r2SCAN+SOC gives ZrPd3 (space group I4/mmm) (on the lattice of TaPd3) a DOS near E<sub>F</sub> (about ±0.2 eV) of 0.345 states/eV per atom and a ⟨v<sub>F</sub>⟩ of 5.269 10⁵ m/s. MS-PBEl predicts that MoCu (space group P2<sub>1</sub>/m, no. 11) has a DOS near E<sub>F</sub> (about ±0.2 eV) of 0.518 states/eV per atom and a ⟨v<sub>F</sub>⟩ of 4.623 10⁵ m/s. WC gives Hf<sub>2</sub>Ti<sub>2</sub>As (space group P-3m1, no. 164) (remark: doubtful: the average over energy may be far from the value at the Fermi level itself, and can even change the other way) a DOS near E<sub>F</sub> (about ±0.2 eV) of 0.952 states/eV per atom. HSE06 gives WTi<sub>2</sub>TaC<sub>4</sub> (space group R3m, no. 160) (with the lattice vectors of WTi<sub>2</sub>VC<sub>4</sub>) a DOS near E<sub>F</sub> (about ±0.2 eV) of 0.256 states/eV per atom. r2SCAN-L gives Sr2ScLaIr (space group P4/mmm) a DOS near E<sub>F</sub> (about ±0.2 eV) of 1.377 states/eV per atom. PBEsol predicts that La<sub>2</sub>Ni<sub>2</sub>Al (space group Immm, no. 71) has a DOS near E<sub>F</sub> (about ±0.2 eV) of 0.796 states/eV per atom, an arithmetic mean of the Voigt and Reuss shear moduli of 24.60 GPa, a VRH-averaged elastic modulus E of 66.98 GPa, a VRH Poisson's ratio of 0.361, a longitudinal sound velocity v<sub>l</sub> (polycrystalline) of 4.022 km s⁻¹ and a transverse acoustic velocity v<sub>T</sub> in polycrystalline form of 1.875 km s⁻¹. BLYP gives Si3C (space group C2/m) a DOS near E<sub>F</sub> (about ±0.2 eV) of 0.146 states/eV per atom. HSE06 predicts that La<sub>3</sub>RuSb (space group Pm-3m, no. 221) has a DOS near E<sub>F</sub> (about ±0.2 eV) of 0.710 states/eV per atom, an arithmetic mean of the Voigt and Reuss shear moduli of 22.65 GPa, a VRH-averaged elastic modulus E of 59.91 GPa, a VRH Poisson's ratio of 0.323, a longitudinal sound velocity v<sub>l</sub> (polycrystalline) of 3.596 km s⁻¹ and a transverse acoustic velocity v<sub>T</sub> in polycrystalline form of 1.841 km s⁻¹. r2SCAN+SOC gives ZrVSn (space group I4/mmm, no. 139) a DOS near E<sub>F</sub> (about ±0.2 eV) of 0.579 states/eV per atom. HSE06 gives Pb<sub>5</sub>Ge<sub>3</sub>Si<sub>2</sub> (space group R3m, no. 160) a DOS near E<sub>F</sub> (about ±0.2 eV) of 0.322 states/eV per atom. HISS gives AuCu<sub>2</sub>Zn (space group I-4m2, no. 119) a DOS near E<sub>F</sub> (about ±0.2 eV) of 0.217 states/eV per atom and a ⟨v<sub>F</sub>⟩ of 15.02 10⁵ m/s. HSE06 predicts that Ta<sub>4</sub>Zr<sub>2</sub>C<sub>3</sub> (space group P31m, no. 157) has a DOS near E<sub>F</sub> (about ±0.2 eV) of 0.577 states/eV per atom. HSE06 predicts that Sc6Ga2N (space group Fm-3m) (+0.5% biaxial strain in the (001) plane) has a DOS near E<sub>F</sub> (about ±0.2 eV) of 0.777 states/eV per atom. v2-sregTM predicts that PtAl (space group Pmmn, no. 59) has a DOS near E<sub>F</sub> (about ±0.2 eV) of 0.396 states/eV per atom and a ⟨v<sub>F</sub>⟩ of 6.417 10⁵ m/s. optB86b-vdW gives MoNiGe (space group Imma) a DOS near E<sub>F</sub> (about ±0.2 eV) of 0.648 states/eV per atom. r2SCAN predicts that NbW<sub>3</sub>CN<sub>3</sub> (space group P-6m2, no. 187) has a DOS near E<sub>F</sub> (about ±0.2 eV) of 0.336 states/eV per atom. SCAN+rVV10 gives Mg<sub>3</sub>CuAl<sub>3</sub>Ge<sub>2</sub> (space group P-62m, no. 189) a DOS near E<sub>F</sub> (about ±0.2 eV) of 0.290 states/eV per atom. LDA predicts that MnZnSi (space group P4/nmm, no. 129) (remark: not the ground state) has a DOS near E<sub>F</sub> (about ±0.2 eV) of 0.525 states/eV per atom, a spin polarization P close to the Fermi level of 10.10 % and a largest atomic spin magnetic moment of 1.702 μ_B. HSE12s gives LaRu2Si2N (space group I4/mmm) (+1.5% uniaxial strain along [110]) a DOS near E<sub>F</sub> (about ±0.2 eV) of 0.124 states/eV per atom, an energy difference ΔE with respect to the unstrained lattice of 2.320 meV atom⁻¹ and an axial stress under uniaxial loading (tensile positive) of 3.206 GPa. r2SCAN gives Ti<sub>4</sub>Mo (space group C2/m, no. 12) a DOS near E<sub>F</sub> (about ±0.2 eV) of 1.302 states/eV per atom, a direction-averaged Drude plasma frequency of 3.712 eV and a ⟨ρλ⟩ (orientational average) of 9.906 10⁻¹⁶ Ω m². r2SCAN gives MoNiAl<sub>2</sub> (space group Fm-3m, no. 225) a DOS near E<sub>F</sub> (about ±0.2 eV) of 0.803 states/eV per atom, a ⟨v<sub>F</sub>⟩ of 4.229 10⁵ m/s, a direction-averaged Drude plasma frequency of 5.798 eV and a ⟨ρλ⟩ (orientational average) of 7.076 10⁻¹⁶ Ω m². HSE06 gives SrNi<sub>2</sub>Ga<sub>3</sub> (space group P6/mmm, no. 191) a DOS near E<sub>F</sub> (about ±0.2 eV) of 0.532 states/eV per atom. r2SCAN predicts that TaNb (space group Fd-3m, no. 227) has a DOS near E<sub>F</sub> (about ±0.2 eV) of 1.347 states/eV per atom, a ⟨v<sub>F</sub>⟩ of 5.631 10⁵ m/s, a direction-averaged Drude plasma frequency of 8.901 eV and a ⟨ρλ⟩ (orientational average) of 4.194 10⁻¹⁶ Ω m². mBEEF predicts that CrMn<sub>2</sub>Si (space group Fm-3m, no. 225) (with the lattice vectors of WMn<sub>2</sub>Si) (remark: doubtful) has a DOS near E<sub>F</sub> (about ±0.2 eV) of 1.152 states/eV per atom, a ⟨v<sub>F</sub>⟩ of 2.673 10⁵ m/s, a spin polarization P close to the Fermi level of -49.70 % and a largest atomic spin magnetic moment of 2.854 μ_B. HISS predicts that SrCuGe3 (space group I4mm) has a DOS near E<sub>F</sub> (about ±0.2 eV) of 0.175 states/eV per atom. SCAN+rVV10 gives Nb<sub>2</sub>Se (space group P4/nmm, no. 129) a DOS near E<sub>F</sub> (about ±0.2 eV) of 0.568 states/eV per atom. rSCAN gives Ta<sub>2</sub>Sn (space group I4/mmm, no. 139) a DOS near E<sub>F</sub> (about ±0.2 eV) of 0.386 states/eV per atom and a ⟨v<sub>F</sub>⟩ of 5.463 10⁵ m/s. HISS+SOC predicts that WRuAl (space group P3112) (on the lattice of WCuAl) has a DOS near E<sub>F</sub> (about ±0.2 eV) of 0.451 states/eV per atom. AM05 gives NiSi<sub>2</sub>P<sub>3</sub> (space group Imm2, no. 44) (uniaxially strained by +3% along [100], zero transverse strain) a DOS near E<sub>F</sub> (about ±0.2 eV) of 0.284 states/eV per atom. PBEsol gives Ag2SiSn (space group P4/mmm) (on the lattice of Ag2GaSn) a DOS near E<sub>F</sub> (about ±0.2 eV) of 0.361 states/eV per atom, a direction-averaged Drude plasma frequency of 8.296 eV, an unscreened plasma energy in the basal plane of 8.608 eV, a c-axis unscreened plasma energy of 7.634 eV, a ⟨ρλ⟩ (orientational average) of 9.074 10⁻¹⁶ Ω m² and a resistivity–mean free path product in the basal plane of 8.436 10⁻¹⁶ Ω m². SG4 gives Ge<sub>4</sub>Si<sub>3</sub>C (space group Pm, no. 6) ((100)-plane biaxial strain: -3.6%, cell clamped out of plane) a DOS near E<sub>F</sub> (about ±0.2 eV) of 0.195 states/eV per atom, an energy difference ΔE with respect to the unstrained lattice of 32.72 meV atom⁻¹ and a mean biaxial stress (tension positive) of -8.134 GPa. AM05 predicts that Ni<sub>3</sub>Si (space group Pm-3m, no. 221) (uniaxially strained by +2% along [110], zero transverse strain) has a DOS near E<sub>F</sub> (about ±0.2 eV) of 0.572 states/eV per atom and a ⟨v<sub>F</sub>⟩ of 1.477 10⁵ m/s.